Simulation summary

## ZrO2:Zn (Pca2₁, 3.12% cation-site substitution, 1.56% of O sites vacant for charge balance), on a (001) polar-phase template at -2% epitaxial strain, in its own energetically favored orientation, one Zr31ZnO63 quasirandom configuration
GGA-PBEsol results
remark: not checked against measurements
shortest axis of the pseudocubic unit cell: 4.948 Å
pseudocubic lattice parameter b_pc, with a_pc ≤ b_pc ≤ c_pc: 5.146 Å
longest pseudocubic axis: 5.273 Å

## Mg:HfO2 in the antipolar Pbca phase, 6.25 cation% Mg, with compensating V_O on 3.12% of O sites, on a (111) polar-phase template at -2% epitaxial strain, in its own energetically favored orientation, one Hf30Mg2O62 quasirandom configuration
r²SCAN+rVV10 results
remark: not checked against measurements
shortest axis of the pseudocubic unit cell: 4.974 Å
pseudocubic lattice parameter b_pc, with a_pc ≤ b_pc ≤ c_pc: 5.040 Å
longest pseudocubic axis: 5.156 Å

## antipolar orthorhombic (Pbca) Hf0.5Zr0.5O2 with Sn on 6.25% of the cation sites, clamped to the polar phase's (111) plane at 0% biaxial strain, in its own lowest orientation, one quasi-random Hf15Zr15Sn2O64 cell
GGA-PBEsol results
remark: not checked against measurements
shortest axis of the pseudocubic unit cell: 5.016 Å
pseudocubic lattice parameter b_pc, with a_pc ≤ b_pc ≤ c_pc: 5.061 Å
longest pseudocubic axis: 5.238 Å

## N-substituted o-ZrO2 (Pca2₁, polar) with N on 3.12% of anion sites and compensating vacancies on 1.56% of O sites, Zr32O61N2 cell, energetically most favorable orientation of this phase when held to the polar phase's (111) plane at -2% equibiaxial strain
r²SCAN+rVV10 results
remark: not checked against measurements
shortest axis of the pseudocubic unit cell: 5.041 Å
pseudocubic lattice parameter b_pc, with a_pc ≤ b_pc ≤ c_pc: 5.070 Å
longest pseudocubic axis: 5.221 Å

## antipolar Pbca phase of HfO2 with 12.5% Ce substitution on the cation sublattice, on a (111) polar-phase template at 0% epitaxial strain, in its own energetically favored orientation, one Hf28Ce4O64 quasirandom configuration
r²SCAN results
remark: not checked against measurements
shortest axis of the pseudocubic unit cell: 5.079 Å
pseudocubic lattice parameter b_pc, with a_pc ≤ b_pc ≤ c_pc: 5.124 Å
longest pseudocubic axis: 5.274 Å

## antipolar orthorhombic (Pbca) ZrO2 with N on 1.56% of the anion sites and H on 1.56% of the anion sites, Zr32O62NH cell at its equilibrium lattice parameters
r²SCAN+rVV10 results
remark: not checked against measurements
shortest axis of the pseudocubic unit cell: 5.034 Å
pseudocubic lattice parameter b_pc, with a_pc ≤ b_pc ≤ c_pc: 5.092 Å
longest pseudocubic axis: 5.258 Å

## P42/nmc-phase Hf0.25Zr0.75O2 whose cation sites are 3.12% Mg and whose O sites are 1.56% vacant, the vacancies compensating the dopant, cell and ions relaxed to zero stress, single Zr24Hf7MgO63 SQS cell
r²SCAN results
remark: not checked against measurements
shortest axis of the pseudocubic unit cell: 5.085 Å
pseudocubic lattice parameter b_pc, with a_pc ≤ b_pc ≤ c_pc: 5.085 Å
longest pseudocubic axis: 5.205 Å

## (Y,W)-codoped HfO2 in the non-polar Pbcn phase, with Y on 6.25% and W on 3.12% of cation sites, cell and ions relaxed to zero stress, single Hf29Y2WO64 SQS cell
r²SCAN results
remark: not checked against measurements
shortest axis of the pseudocubic unit cell: 4.923 Å
pseudocubic lattice parameter b_pc, with a_pc ≤ b_pc ≤ c_pc: 5.234 Å
longest pseudocubic axis: 5.753 Å

## polar orthorhombic (Pca21) Hf0.5Zr0.5O2 with uncompensated vacancies on 3.12% of the O sites, clamped to the polar phase's (111) plane at 0% biaxial strain, in its own lowest orientation, one quasi-random Hf16Zr16O62 cell
r²SCAN results
remark: not checked against measurements
shortest axis of the pseudocubic unit cell: 5.057 Å
pseudocubic lattice parameter b_pc, with a_pc ≤ b_pc ≤ c_pc: 5.059 Å
longest pseudocubic axis: 5.261 Å

## antipolar Pbca phase of Hf0.75Zr0.25O2 with 6.25% Ti substitution on the cation sublattice, cell and ions relaxed to zero stress, single Hf23Zr7Ti2O64 SQS cell
r²SCAN+rVV10 results
remark: not checked against measurements
shortest axis of the pseudocubic unit cell: 4.982 Å
pseudocubic lattice parameter b_pc, with a_pc ≤ b_pc ≤ c_pc: 5.042 Å
longest pseudocubic axis: 5.212 Å

## HfO2:Y (Pca2₁, 12.5% cation-site substitution, 3.12% of O sites vacant for charge balance), on a (001) polar-phase template at -2% epitaxial strain, in its own energetically favored orientation, one Hf28Y4O62 quasirandom configuration
GGA-PBEsol results
remark: not checked against measurements
shortest axis of the pseudocubic unit cell: 4.954 Å
pseudocubic lattice parameter b_pc, with a_pc ≤ b_pc ≤ c_pc: 5.134 Å
longest pseudocubic axis: 5.277 Å

## Al:ZrO2 in the antipolar Pbca phase, 12.5 cation% Al, with compensating V_O on 3.12% of O sites, on a (001) polar-phase template at 0% epitaxial strain, in its own energetically favored orientation, one Zr28Al4O62 quasirandom configuration
LDA results
remark: not checked against measurements
shortest axis of the pseudocubic unit cell: 4.965 Å
pseudocubic lattice parameter b_pc, with a_pc ≤ b_pc ≤ c_pc: 4.984 Å
longest pseudocubic axis: 5.170 Å

## Ga:ZrO2 in the antipolar Pbca phase, 6.25 cation% Ga, with compensating V_O on 1.56% of O sites, on a (111) polar-phase template at +2% epitaxial strain, in its own energetically favored orientation, one Zr30Ga2O63 quasirandom configuration
LDA results
remark: not checked against measurements
shortest axis of the pseudocubic unit cell: 5.022 Å
pseudocubic lattice parameter b_pc, with a_pc ≤ b_pc ≤ c_pc: 5.068 Å
longest pseudocubic axis: 5.227 Å

## antipolar orthorhombic (Pbca) Hf0.5Zr0.5O2 co-doped with 6.25 cat.% Al and 3.12 cat.% W, cell and ions relaxed to zero stress, single Zr15Hf14Al2WO64 SQS cell
GGA-PBEsol results
remark: not checked against measurements
shortest axis of the pseudocubic unit cell: 4.978 Å
pseudocubic lattice parameter b_pc, with a_pc ≤ b_pc ≤ c_pc: 5.040 Å
longest pseudocubic axis: 5.204 Å

## non-polar orthorhombic (Pbcn) HfO2 with Se on 1.56% of the anion sites, Hf32O63Se cell at its equilibrium lattice parameters
r²SCAN+rVV10 results
remark: not checked against measurements
shortest axis of the pseudocubic unit cell: 4.927 Å
pseudocubic lattice parameter b_pc, with a_pc ≤ b_pc ≤ c_pc: 5.218 Å
longest pseudocubic axis: 5.727 Å

## antipolar o-ZrO2 (Pbca) containing 12.5% Y and 6.25% Ge on a cation basis plus compensating V_O on 3.12% of the O sublattice, cell and ions relaxed to zero stress, single Zr26Y4Ge2O62 SQS cell
GGA-PBEsol results
remark: not checked against measurements
shortest axis of the pseudocubic unit cell: 5.077 Å
pseudocubic lattice parameter b_pc, with a_pc ≤ b_pc ≤ c_pc: 5.104 Å
longest pseudocubic axis: 5.238 Å